Simulation summary

Pb<sub>2</sub>Ni<sub>2</sub>LaCa (P-3m1) | MACE-MPA-0 (machine-learned potential) | lowest optical phonon at the zone centre (negative if imaginary) 37.46 cm⁻¹